aluminum titanate (Al₂TiO₅) (Pnnm), +2% biaxial strain in the (010) plane
functional: rigid-ion Morse (force field)
energy relative to the unstrained cell: 6.386 meV/atom
mean in-plane stress, positive in tension: 4.310 GPa